We ran r2SCAN+rVV10 on Ce on Bi's site in rhombohedral Bi2Se3 in R-3m and found that its distance between Ce and its nearest neighbor Se in the +1 charge state is 2.86 angstrom, its Ce off-site displacement, q = +1 is 0.10 angstrom, its distance between Ce and its nearest neighbor Se in the 0 charge state is 2.91 angstrom and its Ce off-site displacement, q = 0 is 0.06 angstrom.